Compound; Space group; Case; Functional; Sb–Ge nearest-neighbour bond length for charge 0 [Å]; off-center displacement of Sb (charge state 0) [Å]; Sb–Ge nearest-neighbour bond length for charge -1 [Å]; off-center displacement of Sb (charge state -1) [Å]
Ge4Se3S; P-1; Sb(S), alloy with ordered site occupancies; HSE06; 2.70; 0.21; 2.69; 0.23